At the r2SCAN level, an In atom (with a share of the trapped electrons; neighbours O at 2.06, 2.10, 2.24 and 2.60 Å; nearest metal In at 2.78 Å; 4.71 Å from the defect) at interstitial H (charge -1; as a hydroxyl; nearest metals Zn at 2.3 Å, Zn at 2.6 Å, In at 2.9 Å, In at 3.0 Å and In at 3.3 Å) in underdense amorphous InGaZnO₄ of density 5.24 g/cm³ (remark: a learned potential made the glass; metals trap two of the electrons, and in HSE06 such forms are almost never as stable as charge +1) shows a change in s-orbital occupation in the atomic sphere relative to the same atom in the defect-free structure of 0.10.